Relaxed structures from a DFT study of Re on Zn's site in Zn4SeS3 (P-43m)

They can include metastable forms and reference structures, such as a clean host or a free molecule. Learned potentials proposed many of the starting structures, and made any amorphous part.

A periodic cell (ReS18Se6Zn23, charge +3, atomic moments summing to 1.7 μB), relaxed in r2SCAN:
48
Lattice="-5.4591 -5.4591 5.4591 -5.4591 5.4591 5.4591 -5.4591 0 -10.9182" pbc="T T T"
Zn -6.956 1.291 -6.78
Se -10.91 0.013 -5.455
Se -5.452 -0.002 -5.452
S -8.198 2.727 -5.466
Se -10.864 -5.403 -5.406
S -8.234 -2.786 -5.395
Zn -9.513 1.387 -4.051
Re -9.493 -4.058 -4.046
Zn -6.787 -1.337 -3.945
S -10.844 -2.795 -2.785
S -8.18 0.023 -2.723
S -2.716 0 -2.708
S -10.924 2.73 -2.737
S -5.461 2.733 -2.721
Zn -12.244 1.29 -1.497
Zn -4.053 -1.375 -1.379
Zn -6.841 1.413 -1.382
Zn -6.767 -3.951 -1.322
Zn -9.4 -1.346 -1.334
Zn -9.589 3.967 -1.318
S -8.19 -2.745 0.026
Se -10.897 0 -0.003
Se -5.468 -0.001 0.004
S -8.165 2.745 -0.002
Zn -12.228 -1.489 1.317
Zn -9.512 -4.06 1.44
Zn -6.862 -1.379 1.403
Zn -9.469 1.408 1.405
Zn -4.116 1.412 1.401
Zn -6.861 4.086 1.405
Zn -1.477 -1.462 1.468
S -5.456 -2.754 2.706
S -8.178 0.003 2.731
S -2.752 -0.008 2.721
S -13.69 0.052 2.68
S -10.88 2.73 2.725
S -5.479 2.754 2.745
Zn -6.939 -3.962 3.988
Zn -9.515 -1.38 4.033
Zn -4.171 -1.351 3.981
Zn -6.869 1.403 4.049
Se -10.923 -0.015 5.44
S -8.169 2.745 5.449
S -8.222 -2.745 5.461
Zn -6.943 -1.342 6.739
Zn -9.525 1.409 6.804
S -8.204 -0.008 8.162
Zn -9.456 -1.462 9.445

A periodic cell (ReS18Se6Zn23, charge +1), relaxed in r2SCAN with forces of up to 0.28 eV/Å left:
48
Lattice="-5.4591 -5.4591 5.4591 -5.4591 5.4591 5.4591 -5.4591 0 -10.9182" pbc="T T T"
Zn -6.897 1.359 -6.845
S -8.202 -2.751 -5.451
Se -5.46 -0.007 -5.47
S -8.194 2.723 -5.473
Re -9.52 -4.055 -4.066
Zn -9.519 1.385 -4.069
Zn -6.836 -1.38 -4.037
S -10.904 -2.751 -2.755
S -8.191 -0.001 -2.739
S -2.732 -0.008 -2.724
S -10.922 2.723 -2.738
S -5.467 2.72 -2.734
Zn -6.832 -4.041 -1.379
Zn -9.487 -1.386 -1.389
Zn -4.072 -1.4 -1.397
Zn -12.294 1.351 -1.442
Zn -6.864 1.397 -1.401
Zn -9.539 4.024 -1.38
S -8.192 -2.74 -0.007
Se -16.374 -0.001 -0.001
Se -10.921 -0.015 -0.007
Se -5.473 -0.006 -0.005
S -8.19 2.728 -0.007
Zn -9.516 -4.062 1.4
Zn -12.297 -1.443 1.372
Zn -6.865 -1.404 1.394
Zn -9.513 1.392 1.397
Zn -4.089 1.4 1.389
Zn -6.868 4.057 1.399
S -5.463 -2.749 2.712
S -13.668 0.02 2.699
S -8.191 -0.008 2.722
S -2.744 -0.011 2.716
S -10.918 2.721 2.721
S -5.477 2.725 2.732
Zn -6.889 -4.034 4.028
Zn -9.526 -1.399 4.043
Zn -4.108 -1.387 4.018
Zn -4.049 4.024 4.025
Zn -6.874 1.391 4.056
S -8.21 -2.745 5.445
Se -10.929 -0.019 5.448
Se -5.465 -0.006 5.453
S -8.189 2.732 5.451
Zn -6.9 -1.394 6.807
Zn -9.527 1.393 6.831
Zn -6.888 4.029 6.875
S -8.199 -0.017 8.173

A periodic cell (ReS18Se6Zn23, charge -1), relaxed in r2SCAN with forces of up to 0.33 eV/Å left:
48
Lattice="-5.4591 -5.4591 5.4591 -5.4591 5.4591 5.4591 -5.4591 0 -10.9182" pbc="T T T"
Zn -9.464 -1.476 -6.815
Zn -6.928 1.296 -6.792
Se -10.896 -0.005 -5.479
Se -10.793 -5.388 -5.395
S -8.256 -2.844 -5.367
Se -5.444 -0.043 -5.443
S -8.216 2.712 -5.43
Zn -6.896 -1.458 -4.097
Zn -12.249 4.093 -4.098
Zn -9.54 1.408 -4.027
Re -9.784 -3.779 -3.784
S -5.458 -2.728 -2.722
S -8.161 0.007 -2.742
S -2.708 -0.012 -2.724
S -10.919 2.745 -2.715
S -11.183 -2.536 -2.493
Zn -6.898 -4.094 -1.458
Zn -9.464 4.116 -1.469
Zn -14.969 -1.375 -1.382
Zn -9.451 -1.388 -1.39
Zn -4.049 -1.409 -1.406
Zn -12.347 1.428 -1.37
Zn -6.849 1.411 -1.411
S -8.163 -2.748 0.011
Se -10.891 0.018 0
Se -5.454 -0.004 -0.004
S -8.178 2.749 -0.018
Zn -9.513 -4.066 1.397
Zn -6.851 -1.409 1.405
Zn -12.351 -1.349 1.399
Zn -9.524 1.418 1.392
Zn -4.05 1.394 1.407
Zn -6.838 4.061 1.384
S -13.721 0.104 2.613
S -10.914 -2.727 2.71
S -5.462 -2.731 2.739
S -2.743 -0.051 2.72
S -8.18 0.005 2.726
S -5.451 2.734 2.724
Zn -9.518 -1.414 4.045
Zn -6.804 -4.11 4.088
Zn -6.843 1.401 4.058
S -8.191 -2.752 5.434
Se -10.916 0.006 5.429
S -8.167 2.741 5.457
Zn -6.91 -1.355 6.79
Zn -9.527 1.418 6.855
S -8.208 0.029 8.166

A periodic cell (ReS18Se6Zn23, charge -1, atomic moments summing to 1.4 μB), relaxed in r2SCAN with forces of up to 0.39 eV/Å left:
48
Lattice="-5.4591 -5.4591 5.4591 -5.4591 5.4591 5.4591 -5.4591 0 -10.9182" pbc="T T T"
Zn -6.836 -1.371 -9.534
Zn -9.497 -1.397 -6.872
Zn -6.877 1.425 -6.859
S -8.177 -2.729 -5.514
Se -5.448 0.008 -5.477
Se -10.887 -5.402 -5.423
S -8.204 2.735 -5.442
Zn -6.861 -1.407 -4.119
Zn -9.52 1.395 -4.062
Re -9.457 -4.005 -3.988
S -10.978 -2.719 -2.725
S -5.471 -2.73 -2.731
S -8.186 -0.019 -2.741
S -2.71 -0.016 -2.73
S -10.9 2.738 -2.749
S -5.441 2.689 -2.731
Zn -6.863 -4.086 -1.401
Zn -14.992 -1.369 -1.37
Zn -9.567 -1.401 -1.415
Zn -4.057 -1.41 -1.41
Zn -12.311 1.426 -1.418
Zn -6.866 1.377 -1.404
Zn -9.499 4.051 -1.404
S -8.192 -2.725 -0.017
Se -10.929 0.007 0.005
Se -5.451 -0.008 0.003
S -8.181 2.703 0.015
Zn -9.497 -4.078 1.386
Zn -12.311 -1.418 1.413
Zn -6.867 -1.406 1.393
Zn -9.529 1.392 1.406
Zn -4.055 1.412 1.403
Zn -6.849 4.045 1.392
S -5.469 -2.719 2.722
S -8.192 -0.007 2.736
S -2.73 0.017 2.713
S -5.457 2.734 2.74
S -13.613 -0.051 2.752
Zn -6.845 -4.064 4.077
Zn -9.528 -1.415 4.056
Zn -6.853 1.394 4.067
S -8.199 -2.722 5.455
Se -10.901 -0.002 5.469
Se -5.46 -0.009 5.454
S -8.184 2.735 5.454
Zn -6.88 -1.385 6.877
Zn -9.514 1.415 6.873
S -8.204 0.02 8.197

A periodic cell (ReS18Se6Zn23, charge -3), relaxed in r2SCAN with forces of up to 0.15 eV/Å left:
48
Lattice="-5.4591 -5.4591 5.4591 -5.4591 5.4591 5.4591 -5.4591 0 -10.9182" pbc="T T T"
Zn -6.827 -1.36 -9.516
Zn -6.953 1.35 -6.899
Zn -9.474 -1.523 -6.691
Se -5.34 0.054 -5.568
S -8.247 2.685 -5.494
Se -10.961 -0.031 -5.403
S -8.178 -2.807 -5.271
Se -10.823 -5.307 -5.231
Zn -6.763 -1.337 -4.172
Zn -9.543 1.417 -4.023
Re -9.435 -3.815 -3.552
S -8.076 0.099 -2.799
S -11.322 -2.576 -2.716
S -2.69 -0.043 -2.672
S -10.961 2.712 -2.699
S -5.398 2.679 -2.726
Zn -7.423 -3.606 -1.976
Zn -9.175 -1.833 -1.934
Zn -9.415 4.022 -1.496
Zn -4.054 -1.426 -1.373
Zn -6.822 1.418 -1.382
Zn -15.048 -1.301 -1.281
Zn -12.315 1.384 -1.25
Se -10.753 -0.117 -0.157
S -8.16 2.712 0.023
Se -5.463 -0.021 0.05
S -8.107 -2.673 0.205
Zn -12.17 -1.491 1.242
Zn -9.571 1.337 1.343
Zn -9.417 -4.06 1.426
Zn -6.805 4.107 1.352
Zn -4.077 1.398 1.451
Zn -6.853 -1.38 1.557
S -13.499 -0.246 2.587
S -10.843 2.778 2.673
S -2.816 -0.088 2.763
S -8.202 0.058 2.8
S -5.466 2.767 2.765
S -5.473 -2.733 2.85
Zn -9.627 -1.33 4.087
Zn -6.843 1.424 4.106
Zn -6.835 -4.119 4.186
S -8.306 -2.732 5.426
Se -11.031 0.12 5.377
S -8.19 2.734 5.509
Zn -7.13 -1.312 6.845
Zn -9.641 1.404 6.861
S -8.315 0.11 8.255

A periodic cell (ReS18Se6Zn23, charge +5), relaxed in r2SCAN with forces of up to 0.52 eV/Å left:
48
Lattice="-5.4591 -5.4591 5.4591 -5.4591 5.4591 5.4591 -5.4591 0 -10.9182" pbc="T T T"
Zn -7.064 1.199 -6.677
Se -10.835 -5.378 -5.384
Se -10.884 0.025 -5.434
Se -5.438 0.029 -5.442
S -8.202 2.747 -5.448
S -8.277 -2.824 -5.303
Re -9.519 -4.073 -4.057
Zn -9.508 1.417 -4.037
Zn -6.688 -1.232 -3.833
S -10.749 -2.834 -2.802
S -2.706 -0.003 -2.699
S -8.178 0.063 -2.714
S -10.917 2.749 -2.732
S -5.439 2.721 -2.703
Zn -12.14 1.184 -1.595
Zn -4.028 -1.355 -1.357
Zn -6.815 1.422 -1.356
Zn -6.663 -3.859 -1.227
Zn -9.282 -1.223 -1.205
Zn -9.668 3.866 -1.189
S -8.182 -2.743 0.05
Se -10.885 0.04 0.037
Se -5.46 -0.012 0.014
S -8.143 2.737 0.02
Zn -12.111 -1.584 1.25
Zn -6.862 -1.358 1.416
Zn -4.148 1.442 1.379
Zn -6.857 4.103 1.415
Zn -9.485 -4.055 1.47
Zn -1.541 -1.513 1.524
Zn -9.416 1.418 1.454
S -13.716 0.128 2.65
S -5.454 -2.764 2.701
S -2.758 0.024 2.694
S -10.851 2.743 2.734
S -5.483 2.763 2.75
S -8.154 -0.001 2.763
Zn -6.998 -3.904 3.933
Zn -4.283 -1.237 3.858
Zn -3.946 3.937 3.922
Zn -9.515 -1.366 4.031
Zn -6.857 1.416 4.055
Se -10.916 -0.026 5.447
S -8.223 -2.748 5.462
S -8.157 2.749 5.451
Zn -7.053 -1.23 6.628
Zn -9.534 1.425 6.776
S -8.226 0.012 8.16

A periodic cell (ReS18Se6Zn23, charge -2, atomic moments summing to 0.9 μB), relaxed in r2SCAN with forces of up to 0.22 eV/Å left:
48
Lattice="-5.4591 -5.4591 5.4591 -5.4591 5.4591 5.4591 -5.4591 0 -10.9182" pbc="T T T"
Zn -6.856 -1.384 -9.483
Zn -6.955 1.361 -6.865
Zn -9.595 4.125 -6.771
Zn -9.508 -1.489 -6.724
Se -5.345 0.073 -5.56
S -8.24 2.71 -5.469
Se -10.883 -5.36 -5.285
S -8.139 -2.745 -5.316
Zn -6.734 -1.303 -4.149
Zn -9.544 1.414 -4.018
Re -9.399 -3.871 -3.639
S -8.09 0.083 -2.79
S -11.254 -2.613 -2.711
S -2.703 -0.026 -2.67
S -10.971 2.699 -2.682
S -5.413 2.686 -2.723
Zn -7.383 -3.616 -1.97
Zn -9.147 -1.855 -1.942
Zn -4.058 -1.414 -1.362
Zn -6.832 1.418 -1.371
Zn -9.456 3.994 -1.447
Zn -12.312 1.338 -1.267
Se -10.758 -0.111 -0.14
S -8.166 2.714 0.035
Se -5.467 -0.016 0.052
S -8.119 -2.676 0.165
Zn -12.155 -1.479 1.25
Zn -9.422 -4.048 1.425
Zn -9.561 1.335 1.359
Zn -4.086 1.399 1.45
Zn -6.811 4.125 1.355
Zn -6.859 -1.382 1.531
S -13.499 -0.255 2.66
S -10.842 2.788 2.672
S -5.47 -2.737 2.832
S -2.808 -0.068 2.778
S -8.203 0.041 2.8
S -5.479 2.765 2.759
Zn -9.629 -1.327 4.104
Zn -6.872 1.439 4.099
Zn -6.867 -4.077 4.158
Se -11.039 0.128 5.375
S -8.291 -2.714 5.457
Se -5.498 -0.001 5.5
S -8.202 2.738 5.52
Zn -7.061 -1.303 6.838
Zn -9.636 1.384 6.853
S -8.298 0.071 8.247

A periodic cell (ReS18Se6Zn23, charge -2, atomic moments summing to 2.5 μB), relaxed in r2SCAN with forces of up to 0.24 eV/Å left:
48
Lattice="-5.4591 -5.4591 5.4591 -5.4591 5.4591 5.4591 -5.4591 0 -10.9182" pbc="T T T"
Zn -6.832 -1.354 -9.507
Zn -9.502 -1.426 -6.793
Zn -6.932 1.366 -6.84
Se -5.364 0.067 -5.508
S -8.249 2.703 -5.474
S -8.124 -2.687 -5.44
Se -10.942 0.011 -5.432
Se -10.858 -5.363 -5.334
Zn -6.778 -1.326 -4.129
Zn -9.537 1.416 -4.017
Re -9.331 -3.875 -3.652
S -5.424 -2.694 -2.763
S -8.109 0.076 -2.766
S -11.201 -2.679 -2.719
S -2.714 -0.013 -2.668
S -10.964 2.712 -2.707
S -5.44 2.707 -2.705
Zn -9.053 -1.933 -1.947
Zn -7.31 -3.768 -1.761
Zn -4.071 -1.416 -1.377
Zn -6.857 1.43 -1.364
Zn -9.511 3.98 -1.39
Zn -15.026 -1.339 -1.344
Zn -12.322 1.355 -1.321
Se -10.82 -0.102 -0.128
Se -5.464 0.003 0.037
S -8.19 2.704 0.066
S -8.154 -2.649 0.204
Zn -12.207 -1.465 1.267
Zn -9.602 1.324 1.369
Zn -4.083 1.425 1.433
Zn -6.84 4.125 1.367
Zn -9.462 -4.039 1.458
Zn -6.846 -1.346 1.527
S -13.549 -0.291 2.712
S -2.783 -0.022 2.741
S -5.463 -2.723 2.807
S -8.213 0.048 2.8
S -5.483 2.774 2.751
Zn -6.851 -4.073 4.144
Zn -9.624 -1.327 4.098
Zn -6.875 1.444 4.098
S -8.276 -2.703 5.445
Se -11.053 0.129 5.372
S -8.202 2.75 5.51
Zn -6.989 -1.338 6.842
Zn -9.62 1.392 6.84
S -8.275 0.05 8.2

A periodic cell (ReS18Se6Zn23, atomic moments summing to 0.8 μB), relaxed in r2SCAN:
48
Lattice="-5.4591 -5.4591 5.4591 -5.4591 5.4591 5.4591 -5.4591 0 -10.9182" pbc="T T T"
Zn -6.937 1.357 -6.807
S -8.138 -2.784 -5.514
Se -5.457 -0.014 -5.471
Se -10.874 -5.4 -5.422
S -8.222 2.733 -5.442
Zn -6.844 -1.427 -4.081
Zn -9.519 1.373 -4.065
Re -9.539 -3.925 -4.036
S -10.894 2.736 -2.764
S -11.012 -2.752 -2.664
S -8.198 -0.046 -2.746
S -2.727 -0.014 -2.736
S -5.479 2.715 -2.744
Zn -12.27 1.377 -1.469
Zn -6.867 -4.069 -1.418
Zn -9.536 -1.419 -1.389
Zn -4.056 -1.412 -1.403
Zn -6.877 1.373 -1.417
Zn -9.501 4.078 -1.434
S -8.19 -2.744 -0.007
Se -10.92 -0.005 -0.006
Se -5.465 -0.01 -0.011
S -8.191 2.728 -0.024
Zn -9.522 -4.066 1.393
Zn -12.335 -1.391 1.399
Zn -6.861 -1.413 1.391
Zn -9.517 1.397 1.389
Zn -4.074 1.397 1.396
Zn -6.858 4.043 1.39
S -5.471 -2.75 2.717
S -8.195 -0.015 2.718
S -2.743 -0.018 2.715
S -13.689 0.062 2.66
S -10.911 2.719 2.727
S -5.468 2.722 2.738
Zn -9.535 -1.416 4.042
Zn -4.052 -1.434 4.035
Zn -6.867 -4.074 4.056
Zn -6.863 1.371 4.059
Zn -4.077 4.07 4.07
S -8.207 -2.745 5.442
Se -10.929 -0.009 5.442
Se -5.456 -0.043 5.455
S -8.178 2.722 5.455
Zn -6.896 -1.416 6.848
Zn -9.523 1.395 6.847
Zn -6.842 4.07 6.839
S -8.202 -0.01 8.176

A periodic cell (ReS18Se6Zn23, atomic moments summing to 2.4 μB), relaxed in r2SCAN:
48
Lattice="-5.4591 -5.4591 5.4591 -5.4591 5.4591 5.4591 -5.4591 0 -10.9182" pbc="T T T"
Zn -6.95 1.382 -6.803
S -8.147 -2.793 -5.533
Se -10.914 -0.046 -5.457
Se -5.486 -0.014 -5.472
S -8.229 2.762 -5.441
Zn -6.86 -1.448 -4.086
Zn -9.524 1.384 -4.071
Re -9.483 -4.034 -4.02
S -8.205 -0.046 -2.757
S -2.749 -0.017 -2.762
S -10.899 2.758 -2.772
S -10.999 -2.793 -2.691
S -5.473 2.707 -2.743
Zn -12.258 1.383 -1.477
Zn -6.822 -4.039 -1.363
Zn -9.542 -1.442 -1.419
Zn -4.055 -1.41 -1.405
Zn -6.881 1.366 -1.424
Zn -9.518 4.06 -1.393
S -8.2 -2.739 -0.003
Se -10.908 -0.009 -0.021
Se -5.468 -0.008 -0.015
S -8.188 2.708 -0.01
Zn -9.544 -4.073 1.379
Zn -12.304 -1.391 1.392
Zn -6.872 -1.397 1.387
Zn -1.395 -1.351 1.379
Zn -9.512 1.385 1.394
Zn -4.084 1.401 1.394
Zn -6.859 4.039 1.391
S -5.473 -2.736 2.699
S -8.193 -0.011 2.731
S -2.755 -0.002 2.723
S -10.909 2.716 2.725
S -5.465 2.729 2.746
S -13.59 -0.004 2.782
Zn -6.918 -4.03 3.992
Zn -9.543 -1.41 4.044
Zn -4.058 -1.44 4.036
Zn -6.856 1.377 4.071
Se -5.487 -5.357 5.428
S -8.22 -2.74 5.439
Se -10.905 -0.011 5.473
S -8.174 2.734 5.458
Zn -6.882 -1.443 6.853
Zn -9.506 1.399 6.858
S -8.182 -0.007 8.173
Zn -9.539 -1.351 9.522

A periodic cell (ReS18Se6Zn23, atomic moments summing to 4.1 μB), relaxed in r2SCAN with forces of up to 0.27 eV/Å left:
48
Lattice="-5.4591 -5.4591 5.4591 -5.4591 5.4591 5.4591 -5.4591 0 -10.9182" pbc="T T T"
Zn -6.911 1.371 -6.837
S -8.124 -2.664 -5.593
Se -5.456 -0.004 -5.472
S -8.217 2.719 -5.462
Zn -6.858 -1.405 -4.064
Zn -9.526 1.382 -4.073
Re -9.381 -3.925 -3.928
S -10.912 2.722 -2.764
S -11.046 -2.664 -2.673
S -8.198 -0.014 -2.742
S -2.73 -0.029 -2.74
S -5.452 2.687 -2.737
Zn -12.289 1.371 -1.459
Zn -6.854 -4.063 -1.399
Zn -9.522 -1.405 -1.402
Zn -4.066 -1.415 -1.407
Zn -6.869 1.378 -1.404
Zn -9.541 4.001 -1.371
S -8.198 -2.743 -0.013
Se -10.928 -0.003 -0.002
Se -5.469 -0.02 -0.009
S -8.187 2.697 0.01
Zn -9.506 -4.082 1.392
Zn -12.289 -1.46 1.371
Zn -6.876 -1.412 1.387
Zn -9.521 1.381 1.402
Zn -4.083 1.406 1.38
Zn -6.856 4.043 1.389
S -5.485 -2.739 2.712
S -8.198 -0.02 2.725
S -2.742 0.009 2.69
S -10.923 2.716 2.717
S -5.472 2.719 2.728
S -13.579 -0.126 2.794
Zn -6.88 -4.069 4.047
Zn -9.536 -1.416 4.046
Zn -4.094 -1.372 3.995
Zn -6.875 1.39 4.052
Zn -4.079 4.056 4.055
Se -5.462 -5.449 5.448
S -8.211 -2.739 5.44
Se -5.473 -0.011 5.443
S -8.191 2.727 5.449
Se -10.916 -0.016 5.454
Zn -6.922 -1.372 6.823
Zn -9.539 1.41 6.842
Zn -6.856 4.064 6.84
S -8.226 0.008 8.174

A periodic cell (ReS18Se6Zn23, charge +2, atomic moments summing to 0.9 μB), relaxed in r2SCAN with forces of up to 0.22 eV/Å left:
48
Lattice="-5.4591 -5.4591 5.4591 -5.4591 5.4591 5.4591 -5.4591 0 -10.9182" pbc="T T T"
Zn -6.922 1.331 -6.804
Se -10.911 0.011 -5.457
Se -5.454 0.007 -5.45
S -8.186 2.74 -5.47
Se -10.885 -5.435 -5.412
S -8.211 -2.751 -5.4
Zn -9.508 1.394 -4.06
Re -9.488 -4.066 -4.038
Zn -6.815 -1.346 -3.984
S -10.865 -2.747 -2.774
S -8.187 0.02 -2.717
S -2.723 -0.001 -2.709
S -10.925 2.732 -2.733
Zn -12.262 1.319 -1.472
Zn -9.454 -1.367 -1.358
Zn -4.064 -1.378 -1.377
Zn -6.844 1.41 -1.382
Zn -6.789 -3.973 -1.33
Zn -9.571 3.999 -1.338
S -8.193 -2.733 0.02
Se -10.909 -0.001 -0.003
Se -5.467 0.003 0.01
S -8.178 2.741 0.001
Zn -12.251 -1.459 1.349
Zn -9.514 -4.052 1.432
Zn -6.861 -1.382 1.408
Zn -9.498 1.407 1.404
Zn -4.094 1.41 1.4
Zn -6.863 4.078 1.408
Zn -1.456 -1.428 1.451
S -10.918 -2.722 2.742
S -5.455 -2.744 2.719
S -13.669 0.014 2.702
S -8.181 0.012 2.729
S -2.75 -0.001 2.738
S -10.899 2.738 2.729
S -5.468 2.748 2.742
Zn -6.915 -3.992 4.007
Zn -9.507 -1.379 4.042
Zn -4.127 -1.376 4.022
Zn -6.865 1.408 4.056
Se -10.925 -0.014 5.445
S -8.204 -2.737 5.46
S -8.177 2.746 5.459
Zn -6.907 -1.362 6.784
Zn -9.529 1.406 6.82
S -8.201 -0.004 8.172
Zn -9.49 -1.427 9.477

A periodic cell (ReS18Se6Zn23, charge +2, atomic moments summing to 2.6 μB), relaxed in r2SCAN with forces of up to 0.29 eV/Å left:
48
Lattice="-5.4591 -5.4591 5.4591 -5.4591 5.4591 5.4591 -5.4591 0 -10.9182" pbc="T T T"
Zn -6.918 -1.42 -9.449
Zn -6.986 1.314 -6.745
S -8.12 -2.816 -5.487
Se -5.454 -0.005 -5.457
Se -10.886 -5.386 -5.391
Se -10.92 -0.014 -5.433
S -8.215 2.754 -5.431
Zn -9.506 1.38 -4.053
Re -9.522 -3.938 -4.014
Zn -6.784 -1.385 -3.999
S -10.892 2.746 -2.757
S -11.017 -2.772 -2.663
S -8.176 -0.02 -2.74
S -2.713 -0.005 -2.714
Zn -12.213 1.325 -1.497
Zn -6.786 -3.986 -1.367
Zn -14.938 -1.405 -1.424
Zn -9.445 -1.381 -1.356
Zn -4.05 -1.374 -1.373
Zn -6.851 1.401 -1.399
Zn -9.545 4.038 -1.376
S -8.181 -2.75 0.007
Se -10.882 -0.005 -0.015
Se -5.474 0 0.007
S -8.166 2.759 -0.025
Zn -12.241 -1.439 1.347
Zn -9.508 -4.066 1.42
Zn -6.862 -1.394 1.405
Zn -9.465 1.407 1.381
Zn -4.113 1.401 1.419
Zn -6.847 4.074 1.4
S -13.657 0.064 2.649
S -5.466 -2.752 2.728
S -10.915 -2.73 2.728
S -8.174 0.006 2.729
S -10.864 2.726 2.726
S -2.771 -0.016 2.758
S -5.467 2.759 2.765
Zn -6.934 -3.989 4.02
Zn -9.518 -1.381 4.036
Zn -4.138 -1.397 4.041
Zn -6.86 1.397 4.066
Se -10.922 -0.004 5.438
S -8.234 -2.744 5.467
S -8.164 2.751 5.465
Zn -6.958 -1.363 6.789
Zn -9.532 1.417 6.821
S -8.203 0.015 8.177

A periodic cell (ReS18Se6Zn23, charge +4, atomic moments summing to 0.9 μB), relaxed in r2SCAN:
48
Lattice="-5.4591 -5.4591 5.4591 -5.4591 5.4591 5.4591 -5.4591 0 -10.9182" pbc="T T T"
Zn -7.022 1.245 -6.731
Se -5.446 0.012 -5.456
S -8.21 2.74 -5.46
Se -10.835 -5.41 -5.387
S -8.273 -2.776 -5.363
Se -10.908 0.016 -5.443
Re -9.487 -4.072 -4.051
Zn -9.511 1.392 -4.044
Zn -6.752 -1.299 -3.906
S -10.777 -2.789 -2.81
S -8.178 0.033 -2.721
S -2.722 -0.013 -2.712
S -10.921 2.75 -2.748
S -5.456 2.724 -2.72
Zn -12.188 1.239 -1.558
Zn -4.05 -1.377 -1.374
Zn -6.832 1.414 -1.373
Zn -6.708 -3.899 -1.274
Zn -9.36 -1.324 -1.304
Zn -9.606 3.941 -1.285
S -8.185 -2.75 0.039
Se -10.884 0.011 0.002
Se -5.469 -0.012 0.003
S -8.159 2.741 0.001
Zn -12.18 -1.524 1.286
Zn -9.507 -4.064 1.448
Zn -6.862 -1.375 1.41
Zn -9.446 1.409 1.413
Zn -4.14 1.415 1.394
Zn -6.86 4.084 1.407
Zn -1.522 -1.479 1.489
S -5.457 -2.769 2.703
S -13.715 0.043 2.662
S -8.174 -0.002 2.737
S -2.772 0.001 2.714
S -10.866 2.732 2.717
S -5.485 2.751 2.747
Zn -6.999 -3.923 3.934
Zn -9.515 -1.383 4.024
Zn -4.21 -1.33 3.954
Zn -6.875 1.403 4.044
Se -10.921 -0.03 5.437
S -8.17 2.74 5.448
S -8.233 -2.754 5.463
Zn -6.988 -1.312 6.701
Zn -9.533 1.408 6.788
S -8.218 0.001 8.155
Zn -9.448 -1.475 9.418

A periodic cell (ReS18Se6Zn23, charge -1, atomic moments summing to 1.7 μB), relaxed in r2SCAN:
48
Lattice="-5.4591 -5.4591 5.4591 -5.4591 5.4591 5.4591 -5.4591 0 -10.9182" pbc="T T T"
Zn -6.843 -1.374 -9.512
Zn -6.942 1.363 -6.868
Zn -9.526 -1.463 -6.754
Se -5.359 0.071 -5.552
S -8.24 2.7 -5.482
Se -10.851 -5.358 -5.302
S -8.175 -2.758 -5.314
Zn -6.747 -1.32 -4.134
Zn -9.541 1.402 -4.01
Re -9.364 -3.879 -3.552
S -11.192 -2.627 -2.771
S -8.104 0.048 -2.777
S -2.702 -0.023 -2.681
S -10.974 2.704 -2.686
S -5.432 2.698 -2.725
Zn -7.313 -3.662 -1.799
Zn -9.152 -1.822 -1.781
Zn -4.055 -1.413 -1.373
Zn -6.844 1.416 -1.374
Zn -9.491 3.988 -1.423
Zn -12.328 1.324 -1.307
Se -10.778 -0.112 -0.146
Se -5.46 -0.007 0.038
S -8.176 2.723 0.027
S -8.131 -2.667 0.209
Zn -12.163 -1.505 1.226
Zn -9.562 1.34 1.355
Zn -4.082 1.405 1.444
Zn -6.812 4.13 1.351
Zn -9.448 -4.067 1.453
Zn -6.828 -1.344 1.54
S -13.527 -0.239 2.634
S -10.863 2.779 2.679
S -5.477 2.766 2.749
S -5.467 -2.74 2.823
S -2.783 -0.059 2.767
S -8.217 0.045 2.79
Zn -9.63 -1.324 4.099
Zn -6.885 1.451 4.08
Zn -4.129 4.119 4.123
Zn -6.859 -4.088 4.151
Se -11.061 0.142 5.35
S -8.28 -2.719 5.444
Se -5.485 0.018 5.48
S -8.205 2.739 5.514
Zn -7.048 -1.291 6.787
Zn -9.637 1.392 6.83
S -8.286 0.057 8.217

A periodic cell (ReS18Se6Zn23, charge -1), relaxed in r2SCAN:
48
Lattice="-5.4591 -5.4591 5.4591 -5.4591 5.4591 5.4591 -5.4591 0 -10.9182" pbc="T T T"
Zn -6.862 -1.378 -9.491
Zn -9.539 -1.464 -6.771
Zn -6.963 1.355 -6.835
Se -5.354 0.091 -5.532
S -8.239 2.724 -5.46
Se -10.946 -0.001 -5.422
Se -10.865 -5.359 -5.312
S -8.128 -2.699 -5.291
Zn -6.71 -1.264 -4.089
Zn -9.544 1.41 -4.015
Re -9.381 -3.912 -3.771
S -8.115 0.077 -2.765
S -11.13 -2.706 -2.716
S -2.719 -0.004 -2.684
S -10.99 2.699 -2.684
S -5.454 2.733 -2.711
Zn -9.079 -1.908 -1.967
Zn -7.316 -3.656 -1.906
Zn -4.043 -1.404 -1.351
Zn -6.846 1.43 -1.358
Zn -9.525 3.962 -1.39
Zn -12.318 1.313 -1.302
Se -10.797 -0.096 -0.112
Se -5.463 -0.004 0.042
S -8.18 2.726 0.046
S -8.147 -2.676 0.135
Zn -12.202 -1.435 1.274
Zn -9.454 -4.01 1.445
Zn -9.564 1.339 1.371
Zn -4.088 1.406 1.446
Zn -6.816 4.144 1.36
Zn -6.855 -1.376 1.494
S -13.609 -0.181 2.708
S -10.837 2.793 2.69
S -5.466 -2.75 2.808
S -2.795 -0.058 2.775
S -8.206 0.025 2.787
S -5.487 2.76 2.756
Zn -6.877 -4.075 4.133
Zn -9.618 -1.321 4.122
Zn -6.887 1.429 4.088
Zn -4.128 4.1 4.117
Se -11.043 0.14 5.37
S -8.268 -2.726 5.46
S -8.196 2.733 5.523
Zn -6.996 -1.355 6.834
Zn -9.611 1.365 6.843
S -8.259 0.023 8.23
